DFT results

At the r2SCAN level, lead aluminum zirconium oxide (PbAl$_{2}$ZrO$_{6}$) [R32] (remark: doubtful) shows a mean electron effective mass of 1.31 m_e. At the PBEsol level, chromium molybdenum nitride (Cr$_{2}$MoN$_{3}$) [P$\bar{6}$2c] shows a net magnetic moment of 0.2 μB/atom. According to PBE, iridium platinum silicide (IrPt$_{3}$Si$_{4}$) [Pm] ((001)-plane biaxial strain: -0.75%) has a lattice constant a of 5.500 Å, a lattice constant b of 3.591 Å, a lattice constant c of 6.061 Å, a density of 12.35 g/cm³, a mean distance to the nearest neighbour of 2.422 Å and a shortest distance from Ir to its first shell of neighbours of 2.414 Å. According to LDA+SOC, titanium molybdenum nitride (TiMoN$_{2}$) [P$\bar{6}$m2] (4 GPa) (remark: doubtful: the average over energy may be far from the value at the Fermi level itself, and can even change the other way) has a density of states within about 0.2 eV of the Fermi level of 0.578 states/eV per atom. At the HSE06 level, wurtzite AlSb [P6$_{3}$mc] shows a theoretical band gap of 1.6 eV. In the lab, AlSb (phase not stated) shows a band gap of 1.6 eV (indirect, conduction minimum near X). According to AM05, Al$_{3}$PAs$_{2}$ [P3m1] (uniaxial strain ∥ [11$\bar{2}$0]: -3%, transverse dimensions constant) has a theoretical smallest direct gap of 1.965 eV. At the PET-MAD-S 1.6 (machine-learned potential) level, AlB5N6 [Cm] (-2.4% biaxial strain in the (100) plane) shows a volume of 6 Å³/atom. At the LDA level, delta-TaN shows a bulk modulus of 378 GPa. Experimentally, TaN (phase not stated) has a bulk modulus of 288 GPa. According to HSE06@PBE, PbF2 [P212121] (on the lattice of SnF2) has a theoretical smallest direct gap of 5.568 eV. Measurements on unstrained PbF2 (CaF2 type, Fm-3m) find a band gap of 5.0 eV (approximate). At the MACE-MPA-0 (machine-learned potential) level, a free-standing 2D crystal of copper tin oxide (CuSn$_{3}$O$_{4}$) (+1.5% in-plane uniaxial strain perpendicular to the shortest lattice vector) shows an energy relative to the unstrained cell of 1.490 meV/atom and a uniaxial stress, positive in tension of 0.857 N/m. According to LAK, ordered In$_{0.75}$Al$_{0.25}$P [I$\bar{4}$2m] (remark: doubtful: it includes the strain energy of another functional's geometry) has a formation energy of -0.5 eV/atom. At the PBEsol level, L21 TiCo$_{2}$Sn (ε_[110] = +2%, uniaxial) (remark: doubtful) shows a density of states within about 0.2 eV of the Fermi level of 0.420 states/eV per atom and a spin polarisation near the Fermi level of 35.05 %. According to PBE+U, zinc iron gallium oxide (Zn$_{4}$FeGaO$_{7}$) [P6$_{3}$/mmc] has a lattice constant a of 3.257 Å and a lattice constant c of 33.35 Å. According to r2SCAN, intermetallic Pt$_{3}$Hg [Pm$\bar{3}$m] ((111)-plane biaxial strain: -0.8%) has a lattice constant a of 4.034 Å, a density of 19.88 g/cm³, a mean distance to the nearest neighbour of 2.834 Å, a shortest distance from Pt to its first shell of neighbours of 2.834 Å, a longest distance from Pt to its first shell of neighbours of 2.872 Å and a strain normal to the (111) plane of 1.202 %. According to SCAN, intermetallic Li$_{3}$La [P4/mmm] has a volume of 28 Å³/atom. According to PBE, ordered In$_{0.75}$Al$_{0.25}$As [Cm] has a volume of 28 Å³/atom. At the EAM (force field) level, intermetallic NiPd [P$\bar{6}$m2] shows a volume of 13 Å³/atom. At the LDA level, lead zirconium hafnium oxide (Pb$_{3}$ZrHf$_{2}$O$_{9}$) [Pm] shows a volume of 14 Å³/atom. At the PBE+U level, copper cobalt tungsten oxide (Cu$_{3}$Co$_{3}$WO$_{8}$) [R$\bar{3}$m] shows a largest spin moment on one atom of 2.670 μB. According to PBEsol, griceite (LiF) (5 GPa) (remark: doubtful) has a hole mass (harmonic mean over directions) of 2.229 m_e. According to LAK, lutetium gallium aluminum oxide (Lu$_{2}$GaAlO$_{6}$) [C2/m] (remark: doubtful: it includes the strain energy of another functional's geometry) has a formation energy of -3.2 eV/atom. At the PET-OMAD-S (machine-learned potential) level, InBN$_{2}$ [R3m] shows a formation energy of 0.0 eV/atom. At the r2SCAN level, intermetallic Ru$_{7}$Rh [Amm2] shows a longest distance from Rh to its first shell of neighbours of 2.718 Å. At the PBE level, WTiO4 [Cmmm] (+1.2% uniaxial strain along [100]) shows a volume of 11 Å³/atom. According to PBE, tantalum niobium vanadium nitride (Ta$_{3}$Nb$_{2}$VN$_{6}$) [Pm] ((100)-plane biaxial strain: -2%) has a theoretical band gap of 0.0 eV. At the PBEsol level, Mn$_{2}$PCl [Cm] ((001)-plane biaxial strain: +2.4%) shows a theoretical band gap of 0.0 eV. At the PBE level, calcium scandium hafnium oxide (CaSc$_{2}$HfO$_{6}$) [R32] shows a volume of 13 Å³/atom. At the r2SCAN0 level, hafnium platinum nickel germanide (Hf$_{2}$PtNiGe$_{2}$) [P$\bar{4}$m2] ((001)-plane biaxial strain: +1%) shows a theoretical band gap of 1.3 eV. According to PBEsol, ordered Sn$_{0.5}$Si$_{0.5}$O$_{2}$ [Cmmm] has a volume of 10 Å³/atom. At the PBE level, magnesium cadmium zinc oxide (Mg$_{2}$CdZnO$_{4}$) [P4/mmm] (3 GPa) shows a volume of 11 Å³/atom. According to PBE, intermetallic RuIr [Pm$\bar{3}$m] (with the lattice vectors of RuAl) has a mean distance to the nearest neighbour of 2.601 Å and a mean distance from the Ir site to its 8 nearest neighbours of 2.601 Å. According to HSEsol, a free-standing 2D crystal of tin platinum selenide (SnPtSe$_{4}$) (with the lattice vectors of SnPtS$_{4}$) has a theoretical smallest direct gap of 1.781 eV.